Formula & System & Theory & Remark & Reaction energy from isolated reactants to isolated products [eV] \\
\hline
SiO2 on Si(001) (model 2) & Si dangling bond (backed by three Si, a centre of the Pb family) near the interface, 1.1 Å into the Si from interface 1, total charge 0, reaction: Si• + H2 → Si-H + H & r2SCAN+rVV10 & one path at one site in one model; the same calculation in HSE06 missed its lab check & 1.28 \\
a Si dangling bond (backed by three C) near the interface of SiO2 on 4H-SiC(11-20) & 0.8 Å into the 4H-SiC from interface 2, total charge 0, reaction: Si• + H2 → Si-H + H & LC-ωPBE & one path at one site in one model; the same calculation in HSE06 missed its lab check & 0.75 \\